DFT results

hexagonal Cr2N / BEEF-vdW / density of electronic states g(E) within roughly 0.4 eV on either side of the Fermi level 1.149 states/eV per atom
orthorhombic TaCo6Al5 in Cmmm / PBEsol / a 4.066 Å / b lattice parameter 12.18 Å / c 5.717 Å
AlN in F-43m, Ni substituting for Al, 1 in 27 / PBEsol / net μ_spin per cell 3 μ_B / maximum spin magnetic moment on a single atom 1.568 μ_B
trigonal HfCo3Al2 in P-3m1, neutral vacancy on the cobalt sublattice (V(Co)) (next to 4 Al and 4 Hf), supercell of 36 atoms / r2SCAN (remark: doubtful) / density of electronic states g(E) within roughly 0.4 eV on either side of the Fermi level 0.387 states/eV per atom / spin polarization near EF 34.90 % / net μ_spin per cell 4.472 μ_B / maximum spin magnetic moment on a single atom 1.086 μ_B
triclinic BaRh2Si9 in P-1, neutral vacancy on the rhodium sublattice (V(Rh)) (site 2 of 2), supercell of 48 atoms / HSE06 / calculated electronic gap between occupied and empty levels 0.000 eV
monoclinic Sn2Te5 in C2/m, (100)-oriented surface, 17.5 Å slab / HSE06 / calculated band gap Eg 1.24 eV
tetragonal Sr2FeAlO6 in P4/mmm / PBEsol / a 3.765 Å / c 7.586 Å
monoclinic ordered Sn0.25Si0.75 in Cm, neutral silicon antisite on the tin site (Si(Sn)), supercell of 40 atoms / HISS / calculated width of the largest electronic gap close to EF 1.028 eV / calculated electronic gap between occupied and empty levels 1.028 eV
monoclinic Au2SnBi2 in P2_1/m, (010)-oriented surface, 4.3 Å slab / r2SCAN (remark: doubtful) / E_vac − EF 4.22 eV
Sr2Zn3SnGe4 in P-4m2, neutral Ge-on-Zn antisite (5-fold site), 30-atom cell, from the pure elements / r2SCAN (remark: doubtful) / defect formation enthalpy ΔHf 1.04 eV
triclinic In3Ga4Sb7 in P1, neutral vacancy on the antimony sublattice (V(Sb)) (site 7 of 7), supercell of 28 atoms / optPBE-vdW / calculated electronic gap between occupied and empty levels 0.000 eV
monoclinic CdHgZn2S4 in Pm, neutral zinc antisite on the cadmium site (Zn(Cd)), relative to the pure elements, supercell of 32 atoms / r²SCAN+SOC (remark: doubtful: it includes the strain energy of another functional's geometry) / defect formation enthalpy ΔHf -0.36 eV